| Crystal | Case | Method | ΔBE(Mg 2p3/2) vs. the substrate peak [eV] |
|---|---|---|---|
| bare MgO(100) | surface Mg atom (bonded to 5 O, and to O of the adsorbate; 0.1 Å above the adsorbate-free surface's top heavy atom; one of 2 alike) beside intact adsorbed CO2, coverage 0.71 per nm² | HSE06 ΔSCF on r²SCAN+rVV10 geometries | 0.85 |